First-principles data

## monoclinic GaAl₂P₃ (space group Cc), uniaxially strained by -1% along [100]
r2SCAN results
cell volume per atom: 20.3 Å³/atom

## monoclinic HfSeS₄ (space group P2/m)
rev-vdW-DF2 results
cell volume per atom: 21.8 Å³/atom